Computed values

Q: What does GW (G0W0 from HSE06) give for In2GaAlSb4 (Cm)?
A: The calculated minimum direct energy gap is 0.774 eV.

Task: estimate the GGA-PBEsol result for Ca3SrNb2O9 (P-3m1).
Answer: maximum phonon frequency at Γ (simulation cell) 872.0 cm^-1

Task: estimate the r²SCAN+D3(BJ)-ATM result for CsSrCO3F (P-6m2, No. 187) (biaxially strained by +0.75% in the (11-20) plane) (remark: without LO-TO splitting).
Answer: highest Γ-point phonon frequency 1450 cm^-1

Q: What does r²SCAN give for HfIrSn (F-43m, No. 216)?
A: The heat of formation is -0.8 eV per atom.

Task: estimate the SevenNet-0+D3(BJ) (machine-learned potential) result for Cs6AgAuO2 (P-6m2, No. 187).
Answer: bulk modulus K 14 GPa

Task: estimate the vdW-DF2 result for ordered In0.25Al0.75Sb (Pmm2, No. 25) (+0.8% uniaxial deformation along [100]).
Answer: V/N 34 A^3/atom

Q: What does HSE give for B2PAs (P-4m2) (at 16 GPa)?
A: The calculated band gap is 1.7 eV.

Q: What does GGA-PBEsol give for Mg2WPt3 (P4/mmm, No. 123)?
A: The lowest ω_opt(Γ) (< 0 if imaginary) is 56.11 cm^-1, the phonon-limited basal-plane resistivity at 300 K is 7.691 μΩ·cm, the ρph(300 K) along c is 12.37 μΩ·cm, the e-ph coupling constant is 0.240 and the mean free path of electrons at 300 K is 17.57 nm.

Q: What does DFT-LDA give for Co7Au (Fm-3m, No. 225)?
A: The V/N is 11 A^3/atom.

Task: estimate the HSE result for Ba5Bi2OSe (P4/mmm) (remark: without LO-TO splitting).
Answer: highest Γ-point phonon frequency 209 cm^-1

Task: estimate the DFT-LDA result for Ti4RuPd (P4/mmm, No. 123).
Answer: heat of formation -0.5 eV per atom

Q: What does HISS+SOC give for Ba4BiAsO8 (Cmmm, No. 65) (+1.5% uniaxial deformation along [100])?
A: The calculated minimum direct energy gap is 3.455 eV, the E_strain is 1.583 meV atom⁻¹ and the σ_uniaxial (tensile > 0) is 2.035 GPa.

Q: What does r²SCAN give for PoGa2S4 (I4/m, No. 87) (biaxially strained by +1.2% in the (001) plane) (remark: without LO-TO splitting)?
A: The highest Γ-point phonon frequency is 401 cm^-1.

Task: estimate the r²SCAN result for SrAuSb (P-6m2, No. 187).
Answer: mass density 7.847 g/cc, average nearest-neighbor distance 2.975 angstrom, length of lattice vector a 4.673 angstrom, cell parameter along the c axis 4.547 angstrom and avg. NN distance at the Sb site (3 neighbors) 2.698 angstrom

Q: What does r²SCAN give for K2Cd2OSe2 (C2/m, No. 12)?
A: The V/N is 25 A^3/atom.

Q: What does r²SCAN give for MgYPd2 (P4/mmm, No. 123)?
A: The length of lattice vector a is 3.403 angstrom, the cell parameter along the c axis is 6.467 angstrom, the mass density is 7.230 g/cc and the average nearest-neighbor distance is 2.858 angstrom.